Computed values

formula & system & method & remark & result \\
\hline
low-density amorphous InGaZnO$_{4}$ (4.75 g/cm³) & In atom (bonded to 6 O at 2.09 to 2.35 Å), defect-free quenched configuration #8 & r2SCAN meta-GGA & such values missed their lab check, which had only other elements; a learned potential made the glass & quadrupole coupling C_Q of ¹¹⁵In -131 MHz; field-gradient asymmetry η 0.77 \\
a-In-Ga-O (cation ratio In:Ga = 3:1) & In atom (bonded to 6 O at 2.03 to 2.38 Å), defect-free quenched configuration #3 & r2SCAN with semicore states & such values missed their lab check, which had only other elements; a learned potential made the glass & quadrupole coupling C_Q of ¹¹⁵In -213 MHz \\